Computed values

formula  space group  system  method  remark  result  measured
SnBi2P2I2  R3m, rhombohedral  under 1.5 GPa pressure  LDA  -  volume per atom 27.3 Å³/atom  -
Ag2PtZn  P4/mmm, tetragonal  -  SevenNet-l3i5 (machine-learned potential)  doubtful: it relaxed to a cell whose proportions differ from the given one's by over 8%  volume per atom 16.8 Å³/atom  -
NaLiBa2Sb2  P-62m  -  PBE  -  electron band mass 0.26 m_0  -
CdS (cadmium sulfide)  P3m1, trigonal  -  PBEsol  -  harmonic average of the effective mass of holes over crystal directions 0.306 m_0  CdS (phase not stated): hole mass = 0.8 m_e (weighted average)
Cu3Sn  P-6m2  -  PBEsol  -  ΔEf 0.29 eV atom⁻¹  Cu3Sn (ε): formation enthalpy = -31 kJ/mol (298 K)
GaSb (gallium antimonide)  Immm, orthorhombic  -  PBE  -  ΔEf 0.03 eV atom⁻¹  GaSb (F-43m): formation enthalpy = -41.8 kJ/mol (298 K)
TiSiO4  P63mc  -  MACE-MPA-0 (machine-learned potential)  doubtful: the cell's symmetry or starting geometry may have kept it from a lower structure  volume per atom 20.8 Å³/atom  -
LaLuY2O6  P3m1, trigonal  (0001) in-plane biaxial strain of -0.75%  PBE  -  volume per atom 14.0 Å³/atom  -
Pb2CGe  P3m1  -  PBEsol  -  density of electronic states g(E) within roughly 0.2 eV on either side of the Fermi level 0.366 states/eV per atom  -
Li2CuIn  Fm-3m  -  PET-OMat-S (machine-learned potential)  -  lowest zone-center optical phonon frequency (negative if imaginary) 84.66 cm-1  -
SnZnO2  P3m1, trigonal  under 12 GPa pressure  PET-OMat-S (machine-learned potential)  -  enthalpy relative to the R-3m phase -0.53 meV atom⁻¹  -
Ge9Si  I-4m2, tetragonal  shear strain of +1.12% between the [001] and [110] directions  HSE06  -  calculated band gap 0.90 eV  -
Mo3SnS8  P-6m2  -  PBE+D3(BJ)  -  incompressibility 56 GPa  -
MoSSe  P-3m1, trigonal  +1.5% axial strain in the [0001] direction  PET-OMAD-S+D3(BJ) (machine-learned potential)  -  volume per atom 17.7 Å³/atom  -
HfGeO4 (hafnium germanate)  I4_1/a, tetragonal  -  PBEsol  -  lowest zone-center optical phonon frequency (negative if imaginary) 139.9 cm-1  -
GeSiO4  C2, monoclinic  under 3 GPa pressure  PBE  -  electron band mass 0.56 m_0  -
Ba2PVO6  P4/mmm, tetragonal  -  PBE  -  net magnetic moment μ 0.17 μ_B/atom  -
InGa2Al5N8  P-42m, tetragonal  (001) in-plane biaxial strain of -1.5%  PBE  -  volume per atom 11.3 Å³/atom  -
MnNiP  P-62m, hexagonal  (0001) in-plane biaxial strain of +3%  SevenNet-l3i5 (machine-learned potential)  -  volume per atom 11.6 Å³/atom  -
VNbMo2O10  P4mm, tetragonal  -  PBE  -  unit cell dimension a 6.825 Å; c-axis length 4.386 Å; ρ 4.030 g/cm^3; mean distance to the closest neighbouring atom 1.762 Å; shortest Mo–X distance (X in the first shell) 1.783 Å; longest Mo bond length in the first coordination shell 1.801 Å  -
GeS (germanium monosulfide)  -  nanosheet  PBEsol  -  unit cell dimension a 3.737 Å; mean distance to the closest neighbouring atom 2.375 Å; vertical distance between the top and bottom atoms 2.420 Å  -
InBP2  P-4m2, tetragonal  -  SevenNet-0 (machine-learned potential)  -  volume per atom 17.6 Å³/atom  -
YGaAl2N4  P-42m, tetragonal  -  PBE  -  calculated band gap 1.78 eV  -
hexagonal delafossite copper scandium oxide  -  -  MS2  -  calculated band gap 2.30 eV  CuScO2 (phase not stated): optical gap = 3.3 eV